With DFT (r2SCAN), we obtain for WRh2O6 (P42/mnm, No. 136) a pressure coefficient dω/dp of the highest optical phonon of 4.2 cm-1/GPa, a mode Grüneisen parameter γ of the highest optical phonon of 1.30, a lowest mode gamma of vibrations at 50 cm-1 or higher of -6.9 and a bulk modulus B of 257 GPa.
Calculations on SnZrSr2O6 (P21/c, No. 14) (600 K) with DFT (r2SCAN) yield a frequency ω at which the normalized cumulative κ_L reaches 50% of 66 cm-1 and a frequency ω at which the normalized cumulative κ_L reaches 90% of 320 cm-1.
With DFT (r2SCAN), we obtain for Ag3P11 (Cm) (at 300 K) a median mean free path (MFP) of heat-conducting phonons of 97 nm, a median heat-carrier speed of 2.6 km/s and a median relaxation time of heat-carrying phonons of 33 ps.
Calculations on electron carriers in Al2SrO4 (P21, No. 4) with HSE06 + SOC yield a thermoelectric power (TEP) at 300 K with doping of 1e+18 per cubic centimetre of -384 uV/K, a thermoelectric power (TEP) at 300 K with doping of 1e+19 per cubic centimetre of -196 uV/K and a thermoelectric power (TEP) at 300 K with doping of 1e+20 per cubic centimetre of -59 uV/K.
With r2SCAN + SOC, we obtain for SnCdCu2Se3S (Cm, No. 8) (remark: The undoped crystal's own electrons and holes change the coefficient by 10 μV/K or more up to 10¹⁹ per cm³ at 300 K, up to 10²⁰ at 600 K and up to 10²⁰ at 900 K, and the second set's often at heavier doping and lower temperature too. Those values, of which some even have their sign reversed, hang on the gap, and on giving electrons and holes the same relaxation time. r2SCAN usually makes a gap too narrow. HSE06 gives these bands a gap of 0.71 eV) an intrinsic σ/τ at 300 K of 0.32 ×10¹⁸ per Ω m s, an intrinsic σ/τ at 600 K of 1.3 ×10¹⁸ per Ω m s and an intrinsic σ/τ at 900 K of 2.7 ×10¹⁸ per Ω m s.
Calculations on MoCa3N4 (Pmn21, No. 31) with DFT (r2SCAN) yield a mean on-site force constant Φ_ii of Ca of 143 N/m, a mean on-site force constant Φ_ii of Mo of 688 N/m and a mean on-site force constant Φ_ii of N of 228 N/m.
Calculations on electron carriers in LaCa2SbO6 (P21/c, No. 14) with r2SCAN + SOC yield a thermoelectric power (TEP) at 600 K with doping of 1e+18 per cubic centimetre of -599 uV/K, a thermoelectric power (TEP) at 600 K with doping of 1e+19 per cubic centimetre of -403 uV/K, a thermoelectric power (TEP) at 600 K with doping of 1e+20 per cubic centimetre of -223 uV/K and a thermoelectric power (TEP) at 600 K with doping of 1e+21 per cubic centimetre of -116 uV/K.
With r2SCAN + SOC, we obtain for free holes in AgBaAs (P63/mmc, No. 194) (remark: The undoped crystal's own electrons and holes change the coefficient by 10 μV/K or more up to 10¹⁸ per cm³ at 600 K and up to 10¹⁹ at 900 K, and the second set's often at heavier doping and lower temperature too. Those values hang on the gap, and on giving electrons and holes the same relaxation time. r2SCAN usually makes a gap too narrow. HSE06 gives these bands a gap of 0.65 eV) a thermoelectric power (TEP) at 600 K with doping of 1e+18 per cubic centimetre of 339 uV/K, a thermoelectric power (TEP) at 600 K with doping of 1e+19 per cubic centimetre of 258 uV/K and a thermoelectric power (TEP) at 600 K with doping of 1e+20 per cubic centimetre of 112 uV/K.
Calculations on CuGaTeS (Cc) with HSE06 + SOC yield an intrinsic Seebeck coefficient at 900 K of -548 uV/K.
Calculations on electron carriers in antifluorite Na2O with r2SCAN + SOC yield a thermoelectric power (TEP) at 300 K with doping of 1e+18 per cubic centimetre of -365 uV/K, a thermoelectric power (TEP) at 300 K with doping of 1e+19 per cubic centimetre of -178 uV/K and a thermoelectric power (TEP) at 300 K with doping of 1e+20 per cubic centimetre of -52 uV/K.
With r2SCAN+U, we obtain for NiTi2O10P2 (P21/c, No. 14) (300 K) a κ_lat of 6.0 W/(m·K), a k_L (no isotope scattering) of 6.1 W/(m·K), a phonon thermal conductivity for a grain size of 100 nm of 4.2 W/(m·K), a lattice component of thermal diffusivity of 2.5 mm²/s, an isochoric heat capacity per unit volume of 2.39 MJ/(m³ K) and an anharmonic phonon linewidth as a percentage of phonon frequency (weighted by heat capacity) of 1.5.
With DFT (r2SCAN), we obtain for ZnTlAsO4 (P21, No. 4) (remark: signs depend on the cell's orientation) a second harmonic generation (SHG) coefficient d22 of 2.83 pm/V, a second harmonic generation (SHG) coefficient d23 of -1.22 pm/V, a second harmonic generation (SHG) coefficient d16 of -0.64 pm/V and a second harmonic generation (SHG) coefficient d14 of 0.11 pm/V.
With DFT (r2SCAN), we obtain for AlZnPS (R3m, No. 160) (300 K) a lattice thermal conductivity κ_L in the a direction of 23 W/(m·K), a phonon thermal conductivity along b of 23 W/(m·K) and a lattice thermal conductivity along the c axis of 19 W/(m·K).
Calculations on NiFeSe4 (P21/c) (at 600 K) with DFT (r2SCAN) yield a size of cubic forces relative to harmonic forces in per cent for classical thermal motion of 19, a % of heat-carrying phonon scattering from 4ph processes of 13 and a coherences' conductivity κ_C as a percentage of total lattice thermal conductivity of 5.
Calculations on holes in SrCa2Te3 (Immm) with r2SCAN + SOC yield a thermoelectric power (TEP) at 900 K with doping of 1e+18 per cubic centimetre of 603 uV/K, a thermoelectric power (TEP) at 900 K with doping of 1e+19 per cubic centimetre of 405 uV/K, a thermoelectric power (TEP) at 900 K with doping of 1e+20 per cubic centimetre of 216 uV/K and a thermoelectric power (TEP) at 900 K with doping of 1e+21 per cubic centimetre of 76 uV/K.
Calculations on Y5SbP4 (R-3m, No. 166) with DFT (r2SCAN) yield a free-carrier plasma frequency of 2.3 eV, an rms electron speed at E_F of 0.58 ×10⁶ m/s, a Fermi-level density of states g(E_F) summed over spin of 0.14 per eV per atom, a dimensionless electron–phonon coupling (EPC) strength λ of 0.16, a transport electron-phonon coupling constant of 0.17 and a λ_tr-weighted median phonon energy of 18 meV.